Simulation summary

α-cristobalite SiO2(101) with 4.9 single silanols per nm², Cl atom (bonded to W; one of 3 alike) of intact adsorbed WCl5, coverage 0.61 per nm² / r2SCAN ΔSCF on r2SCAN+rVV10 geometries (remark: not checked against measurements; less sure, as electrons probably drifted into a level that the hole pulls down) / core-level Cl 2p3/2 binding-energy shift (relative to Cl bonded to H in gaseous HCl) -2.75 eV / final-state (screening) part of the Cl 2p3/2 shift (relative to Cl bonded to H in gaseous HCl) -2.79 eV
hydroxylated m-HfO2(-111) surface with terminal OH, bridging OH and H2O coverages of 2.3, 2.3 and 2.3 nm⁻², Cl atom (in Cl3Si; bonded to Si) of reacted SiCl4 (split into Cl3Si (on Hf and O) and Cl (with no bond to the surface)), coverage 0.76 per nm² / HSE06 ΔSCF on r2SCAN+rVV10 geometries (remark: not checked against measurements; other products may be lower) / core-level Cl 2p3/2 binding-energy shift (relative to Cl bonded to Si in gaseous SiCl4) -3.59 eV
hydroxylated α-Al2O3(0001) (15.3 bridging OH/nm²), Cl atom (bonded to Ta; accepting 2 H bonds from O; one of 5 alike) of intact adsorbed TaCl5, coverage 0.73 per nm² / HSE06 ΔSCF on r2SCAN+rVV10 geometries (remark: not checked against measurements; a bond of the surface opens) / core-level Cl 2p3/2 binding-energy shift (relative to Cl bonded to Ta in gaseous TaCl5, a mean over 5 such atoms) -2.75 eV
clean anatase-TiO2(101) slab, Cl atom (bonded to Ta; 2.4 Å above the adsorbate-free surface's top heavy atom; one of 2 alike) of intact adsorbed TaCl5, coverage 0.86 per nm² / PBEsol ΔSCF on r2SCAN+rVV10 geometries (remark: not checked against measurements) / core-level Cl 2p3/2 binding-energy shift (relative to Cl bonded to Ta in gaseous TaCl5, a mean over 5 such atoms) -1.79 eV